Simulation summary

Crystal & Symmetry & System & Theory & WF [eV] \\
\hline
triclinic Al$_{7}$CuN$_{16}$Ti$_{8}$ & P-1 & (10-3) slab & PBEsol & 3.10 \\
Mo3Al2C & P4132 & (110) surface & r2SCAN+rVV10 & 4.42 \\
monoclinic Co$_{4}$GaRu & C2/m & (11-2) slab & r2SCAN & 4.77 \\
tetragonal Ga$_{2}$Mo$_{2}$Nb & P4/mbm & (211) slab & r2SCAN+rVV10 & 4.53 \\
hexagonal C$_{2}$SiTa$_{3}$ & P6$_{3}$/mmc & (10-12) slab & r2SCAN & 3.96 \\
orthorhombic Al$_{2}$Fe$_{3}$Si$_{4}$ & Cmcm & (112) slab, spin-unpolarized & r2SCAN & 4.53 \\
rhombohedral Co$_{7}$Dy$_{3}$Mn$_{2}$ & R-3m & (10-14) slab & r2SCAN & 3.13 \\
B2 MgSc & Pm-3m & (210) slab & r2SCAN & 3.47 \\